Computed values

## CoNiZr$_2$ [Amm2, no. 38], -3% [001] uniaxial strain
vdW-DF3-opt1 results
mean density of states in a window of roughly ±0.2 eV centred on E$_F$: 0.835 states/eV per atom
average electron speed at the Fermi level: 3.118 10⁵ m/s

## GaNTi$_2$ MAX phase, -0.8% [1$\bar{1}$00] uniaxial strain
HSE06 results
mean density of states in a window of roughly ±0.2 eV centred on E$_F$: 0.308 states/eV per atom
total energy per atom referenced to zero strain: 0.660 meV atom⁻¹
uniaxial stress σ (positive in tension): -2.374 GPa

## CoLa [P6$_3$/mmc, no. 194], +0.5% isotropic strain within the (0001) plane
r²SCAN results
mean density of states in a window of roughly ±0.2 eV centred on E$_F$: 0.599 states/eV per atom
average electron speed at the Fermi level: 4.331 10⁵ m/s
DOS spin polarization near E$_F$: 17.48 %
highest spin moment of any atom: 1.216 Bohr magnetons

## SrMnHgGa2 [P4/mmm]
r²SCAN results
mean density of states in a window of roughly ±0.2 eV centred on E$_F$: 0.405 states/eV per atom
DOS spin polarization near E$_F$: 3.61 %
highest spin moment of any atom: 2.431 Bohr magnetons

## IrRe$_3$ [Pm$\bar{3}$m, no. 221], +2% isotropic strain within the (001) plane
HSE12 results
mean density of states in a window of roughly ±0.2 eV centred on E$_F$: 0.450 states/eV per atom
average electron speed at the Fermi level: 8.688 10⁵ m/s

## Ga$_2$SrYZn$_2$ [P$\bar{3}$m1, no. 164]
PBEsol results
mean density of states in a window of roughly ±0.2 eV centred on E$_F$: 0.392 states/eV per atom

## VWMoMn [P42/mmc]
PBEsol results
mean density of states in a window of roughly ±0.2 eV centred on E$_F$: 0.482 states/eV per atom

## Ti2MoGe6 [C222], +0.5% biaxial strain in the (001) plane
PBEsol results
mean density of states in a window of roughly ±0.2 eV centred on E$_F$: 0.334 states/eV per atom
total energy per atom referenced to zero strain: 0.786 meV atom⁻¹
average in-plane stress (σ$_{xx}$ + σ$_{yy}$)/2 (tensile > 0): 1.601 GPa